DFT results

CF4 on Ge(100)-(2×1) bearing an OH–H pair on every dimer in the same-side (non-alternating) arrangement along the row, coverage 0.78 per nm², intact; r2SCAN+rVV10; nearest nonbonded approach of adsorbate F to surface H: 2.23 angstrom; largest change in C–F bond distance upon adsorption: -0.007 angstrom